Simulation summary

CsRbSb2O6 [#225] by BLYP -> mixing energy relative to CsSbO3 and RbSbO3 in the Pm-3m structure 7.175 meV per atom